{"compound": "LaAuO3", "space_group": "Pbcm, no. 57", "method": "MPB, on r²SCAN with the gap of HSE06", "minimum center-to-center spacing of two waveguides at a wavelength of 532 nm [nm]": 645}